DFT results

A native Ga interstitial in In<sub>3</sub>GaSb<sub>4</sub> [P-43m] was studied in the study of a defect (r2SCAN+rVV10, against HSE06's band edges), where its defect formation energy E<sub>f</sub> (E<sub>F</sub> at midgap, most favorable chemical potentials) equals 1.21 eV and its formation energy of the interstitial with the Fermi level at midgap, referenced to the pure element equals 1.20 eV.